Simulation summary

breakdown of CH2CCH already adsorbed on ruthenium (0001) into CH2C* and CH*; r2SCAN+rVV10//rev-vdW-DF2 (remark: the same calculation in rev-vdW-DF2 missed its lab check); activation energy from the adsorbed reactant 0.80 eV
the reaction Mo((CH3)3CN)2(CH3NCH2)(N(CH3)2)* → Mo((CH3)3CN)2(N(CH3)2)* + CH3NCH2* on Mo(111); RPBE//rev-vdW-DF2 (remark: the barrier may be too low, as DFT didn't follow the whole path); activation energy from the adsorbed reactant 0.05 eV